{"compound": "BiCuO2", "space_group": "P63/mmc", "method": "GGA-PBEsol", "remark": "doubtful: the gap is so narrow that the bands may be inverted", "hole effective mass m_h* harmonically averaged over directions [m0]": 1.550}
{"compound": "Fr2Cs2CuBr3", "space_group": "Cmmm", "method": "vdW-DF2", "remark": "doubtful", "hole effective mass m_h* harmonically averaged over directions [m0]": 2.039}
{"compound": "Zn2SiO4", "space_group": "Pbam, no. 55", "method": "vdW-DF2", "hole effective mass m_h* harmonically averaged over directions [m0]": 1.256}
{"compound": "MoWSnS6", "space_group": "Cm, no. 8", "method": "mBJ", "hole effective mass m_h* harmonically averaged over directions [m0]": 1.430}
{"compound": "Y2VSbO8", "space_group": "I-4m2", "method": "GGA-PBEsol", "hole effective mass m_h* harmonically averaged over directions [m0]": 4.266, "G_VRH [GPa]": 48.54, "polycrystalline Young's modulus (Hill) [GPa]": 129.9, "elastic stiffness coefficient c11 [GPa]": 227.3, "elastic stiffness coefficient c12 [GPa]": 58.73}
{"compound": "CdMg2Zn2STe4", "space_group": "Cm", "method": "HSE12", "hole effective mass m_h* harmonically averaged over directions [m0]": 0.478, "ΔH_mix relative to CdZn4STe4 (Imm2) and CdMg4STe4 (Imm2) [meV atom⁻¹]": 7.868}
{"compound": "CsGeSbBr6", "space_group": "P312, no. 149", "method": "GGA-PBEsol", "remark": "doubtful", "hole effective mass m_h* harmonically averaged over directions [m0]": 4.955}
{"compound": "AuK2Rb2ICl2", "space_group": "P2/m, no. 10", "method": "GGA-PBEsol", "remark": "doubtful", "hole effective mass m_h* harmonically averaged over directions [m0]": 1.545}
{"compound": "SnGe4O9", "space_group": "C2, no. 5", "method": "r2SCAN+rVV10", "remark": "doubtful", "hole effective mass m_h* harmonically averaged over directions [m0]": 2.850}
{"compound": "In2Sc3Y2N7", "space_group": "R3m, no. 160", "method": "GGA-PBEsol", "hole effective mass m_h* harmonically averaged over directions [m0]": 0.441, "G_VRH [GPa]": 113.5, "polycrystalline Young's modulus (Hill) [GPa]": 283.6, "elastic stiffness coefficient c11 [GPa]": 364.8, "elastic stiffness coefficient c12 [GPa]": 110.5}
{"compound": "Mg2GeZnO4", "space_group": "Pmm2, no. 25", "method": "optB88-vdW", "hole effective mass m_h* harmonically averaged over directions [m0]": 0.822}
{"compound": "HgMg5O6", "space_group": "Amm2, no. 38", "method": "r²SCAN", "hole effective mass m_h* harmonically averaged over directions [m0]": 1.728}
{"compound": "GaBiO3", "space_group": "Cm, no. 8", "method": "DFT-LDA", "hole effective mass m_h* harmonically averaged over directions [m0]": 0.987}
{"compound": "Al4Se3SCl4", "space_group": "P1, no. 1", "method": "rMS-RPBEl", "hole effective mass m_h* harmonically averaged over directions [m0]": 1.632}
{"compound": "Ca3PF3", "space_group": "P21/m", "method": "GGA-PBEsol", "remark": "doubtful", "hole effective mass m_h* harmonically averaged over directions [m0]": 0.962}
{"compound": "Au2Rb6IBr3", "space_group": "C2, no. 5", "method": "r2SCAN+D4", "remark": "doubtful", "hole effective mass m_h* harmonically averaged over directions [m0]": 2.449}
{"compound": "LuTaN2O", "space_group": "Pmc21", "method": "r2SCAN+rVV10", "hole effective mass m_h* harmonically averaged over directions [m0]": 0.662}
{"compound": "AgCuZnSiTe4", "space_group": "I-4", "method": "r²SCAN", "hole effective mass m_h* harmonically averaged over directions [m0]": 0.217, "maximum phonon frequency at Γ (simulation cell) [cm⁻¹]": 324.5}
{"compound": "Ca4GeSe5", "space_group": "I4, no. 79", "method": "v2-sregTM", "hole effective mass m_h* harmonically averaged over directions [m0]": 0.554}
{"compound": "Ba3SrHf2Se8", "space_group": "C2", "method": "r²SCAN", "remark": "doubtful", "hole effective mass m_h* harmonically averaged over directions [m0]": 1.612}
{"compound": "ordered CrSe0.25S1.75", "space_group": "Cm, no. 8", "method": "TASK", "hole effective mass m_h* harmonically averaged over directions [m0]": 1.681}
{"compound": "BiSr2SbO6", "space_group": "R-3, no. 148", "method": "r2SCAN+D4", "hole effective mass m_h* harmonically averaged over directions [m0]": 1.057, "maximum phonon frequency at Γ (simulation cell) [cm⁻¹]": 689.8}
{"compound": "NbRb2SeI2Br3", "space_group": "Fmm2, no. 42", "method": "HISS", "remark": "doubtful", "hole effective mass m_h* harmonically averaged over directions [m0]": 1.096}
{"compound": "HgZnAu2Cs2Te4", "space_group": "C222, no. 21", "method": "r²SCAN", "hole effective mass m_h* harmonically averaged over directions [m0]": 0.606, "maximum phonon frequency at Γ (simulation cell) [cm⁻¹]": 191.0, "ΔH_mix relative to CsAuHgTe2 (Cmme) and CsAuZnTe2 (Cmme) [meV atom⁻¹]": 3.127}
{"compound": "Ga2In2AlAs5", "space_group": "Cm, no. 8", "method": "HSE", "hole effective mass m_h* harmonically averaged over directions [m0]": 0.144, "ΔH_mix relative to Al3Ga2As5 (Imm2) and In3Ga2As5 (Imm2) [meV atom⁻¹]": 3.188}
{"compound": "GaZnRbBr6", "space_group": "P312, no. 149", "method": "vdW-DF3-opt2", "remark": "doubtful", "hole effective mass m_h* harmonically averaged over directions [m0]": 1.360}
{"compound": "AlGaIn3Sb5", "space_group": "Cm, no. 8", "method": "TM", "remark": "doubtful: the cell isn't fully relaxed", "hole effective mass m_h* harmonically averaged over directions [m0]": 0.072}
{"compound": "Zn3BeSeTe3", "space_group": "Amm2, no. 38", "method": "r²SCAN", "hole effective mass m_h* harmonically averaged over directions [m0]": 0.271}
{"compound": "RhCsS2", "space_group": "R-3m, no. 166", "method": "TASK", "hole effective mass m_h* harmonically averaged over directions [m0]": 1.050}
{"compound": "In2Ag2SeS3", "space_group": "C2, no. 5", "method": "r²SCAN", "hole effective mass m_h* harmonically averaged over directions [m0]": 0.309, "maximum phonon frequency at Γ (simulation cell) [cm⁻¹]": 317.6, "ΔH_mix relative to AgInSe2 (I-42d) and AgInS2 (I-42d) [meV atom⁻¹]": 1.739}
{"compound": "In2Au2Te3Se", "space_group": "P1, no. 1", "method": "GGA-PBEsol", "hole effective mass m_h* harmonically averaged over directions [m0]": 0.650, "G_VRH [GPa]": 12.52, "polycrystalline Young's modulus (Hill) [GPa]": 32.33, "maximum phonon frequency at Γ (simulation cell) [cm⁻¹]": 186.8, "ΔH_mix relative to AuInTe2 (P1) and AuInSe2 (P1) [meV atom⁻¹]": 9.308, "Hill-averaged Poisson ratio": 0.291}
{"compound": "SnTiAl4O10", "space_group": "Amm2, no. 38", "method": "r2SCAN+D3(BJ)-ATM", "remark": "doubtful", "hole effective mass m_h* harmonically averaged over directions [m0]": 1.399}